Computed values

formula; space group; system; theory; result
WReS4; P-6m2; at 1.5 GPa; rev-vdW-DF2; "lattice constant a 3.152 angstrom; c 12.02 angstrom; mass density 7.999 g/cm^3; average nearest-neighbour interatomic distance 2.408 angstrom; d_min(Re–first shell) 2.403 angstrom; maximum first-shell bond length around rhenium 2.403 angstrom"
orthorhombic Zn5SSe3Te; Imm2; (001) in-plane biaxial strain of +1.6%; GGA-PBE; "lattice constant a 4.150 angstrom; lattice parameter b 4.151 angstrom; c 28.20 angstrom; mass density 4.947 g/cm^3; average nearest-neighbour interatomic distance 2.489 angstrom; d_min(Se–first shell) 2.497 angstrom"